Simulation summary

crystal	symmetry	case	method	remark	result	expt.
Ni2Fe	Cmmm, #65	biaxially strained by +0.75% in the (100) plane	EAM (force field)	-	volume 10.5 Å³/atom	-
TiZrSr2O6	Pmm2, #25	-	DFT-PBE	-	volume 13.6 Å³/atom	-
InTa4Te4Se4	F-43m, #216	-	WC	-	theoretical band gap 0.00 eV	-
MgCl2 (magnesium chloride)	-	two-dimensional (2D) nanosheet	DFT-PBE	-	ionization energy 8.29 eV	-
Mg2AsI	R3m, #160	-	GW (G₀W₀@PBE)	-	theoretical smallest direct gap 1.728 eV	-
Al4Ni3	C2/m, #12	+2% uniaxial deformation along [010], cell otherwise fixed	DFT-PBE	-	density of states within about 0.2 eV of the Fermi level 0.507 states/eV per atom	-
In4GaBP6	Cm	-	DFT-PBEsol	-	volume 21.8 Å³/atom	-
Al5InN5Sb	P3m1, #156	biaxially strained by -1% in the (0001) plane	DFT-PBEsol	-	volume 13.3 Å³/atom	-
Zr4C3N	Pm-3m, #221	-	PET-OMAD-S (machine-learned potential)	-	formation energy -1.25 eV/atom	-
In2O (indium suboxide)	Pn-3m, #224	-	DFT (LDA)	-	volume 20.4 Å³/atom	-
Cd3CoPr3Ho5	P6_3mc, #186	-	DFT-PBE	-	volume 28.0 Å³/atom	-
NbTaN2	Pmm2, #25	-	DFT-PBE	-	volume 10.9 Å³/atom	-
SnW3S8	Imm2, #44	-	rev-vdW-DF2	-	volume 19.4 Å³/atom	-
NiCoRuSi6	Imm2, #44	-	PET-OMat-S (machine-learned potential)	-	volume 13.8 Å³/atom	-
GaBiSe2Te	P3m1, #156	external pressure of 1.5 GPa	r2SCAN+D3(BJ)	-	volume 26.0 Å³/atom	-
Ga3InAs3Sb	Cm, #8	uniaxial strain ε = +3% along [001]	DFT (r2SCAN)	-	energy relative to the unstrained cell 6.612 meV/atom; uniaxial stress, positive in tension 2.813 GPa	-
Pb6SSe2Te3	C2/m, #12	biaxially strained by +2.4% in the (001) plane	DFT-PBEsol	-	longest distance from Se to its first shell of neighbours 3.091 Å; strain normal to the (001) plane -2.685 %	-
PbSi2N4	P2_1/m, #11	-	GFN1-xTB (tight binding)	-	lowest optical phonon at the zone centre (negative if imaginary) 54.70 cm⁻¹	-
Co8NbTa2Ti	R3m, #160	uniaxial strain ε = +0.8% along [0001]	DFT-PBEsol	-	density of states within about 0.4 eV of the Fermi level 1.419 states/eV per atom; spin polarisation near the Fermi level -6.95 %; largest spin moment on one atom 0.237 μB; energy relative to the unstrained cell 0.871 meV/atom; uniaxial stress, positive in tension 3.002 GPa	-
YbNaSe2	R-3m, #166	-3% uniaxial deformation along [1-100], cell otherwise fixed	DFT-PBE	4f levels left out	theoretical smallest direct gap 2.750 eV	-
NiCdO2	P3m1, #156	-	DFT-PBE	-	volume 14.1 Å³/atom	-
Cr3YSr2O8	P4/mmm, #123	-	PBE+U	-	net magnetic moment 0.00 μB/atom	-
Ta2VTi2C5	R-3m, #166	under biaxial strain of +1.5% in the (0001) plane, other dimensions fixed	DFT (r2SCAN)	-	mean in-plane stress, positive in tension 10.33 GPa	-
LaCuOS (lanthanum copper oxysulfide)	P4/nmm, #129	uniaxial strain ε = +1.5% along [110]	HSEsol	-	theoretical band gap 2.78 eV	unstrained LaCuOS (ZrCuSiAs type, P4/nmm): band gap = 3.1 eV (direct)
Al2NP	P3m1, #156	external pressure of 10 GPa	DFT-PBE	-	lowest optical phonon at the zone centre (negative if imaginary) 62.44 cm⁻¹	-
GeSi11	Pmm2	-	GFN1-xTB (tight binding)	-	hole mass (harmonic mean over directions) 0.287 m_e; shear modulus (Hill average) 45.60 GPa; Young's modulus (Hill average) 115.6 GPa; Poisson's ratio (Hill average) 0.268; Vickers hardness (empirical estimate) 6.885 GPa	-
GaIn2PAs2	P3m1, #156	-	DFT-PBEsol	-	lowest optical phonon at the zone centre (negative if imaginary) 45.37 cm⁻¹	-
SiO2 (silica)	Ima2, #46	-	GLLB-SC	-	mean electron effective mass 0.66 m_e	SiO2 (amorphous): electron mass = 0.5 m_e (film, tunnelling effective mass, thermally grown thin oxide, Fowler-Nordheim tunnelling)
MgTiO3 (magnesium titanate)	C2/m, #12	-	DFT (r2SCAN)	doubtful	mean electron effective mass 5.48 m_e	-
MoW3B8	P3m1, #156	shear strain of +3.38% between the [11-20] and [1-100] directions	optB86b-vdW	-	theoretical band gap 0.00 eV	-
SnZnTe2	P-6m2, #187	-	HSE06@PBE	doubtful	theoretical smallest direct gap 0.868 eV	-
Na3SbAs2I2	Fmm2	-	DFT-PBEsol	without LO-TO splitting	highest zone-center phonon frequency 262 cm-1	-